Calculations on GaMe3 adsorbed on a free monolayer of WSe2 (molecular adsorbate, areal density 0.66 nm⁻²) with r²SCAN+rVV10 yield a d_min(Ga_ads···Se_surf), nonbonded of 3.12 Å.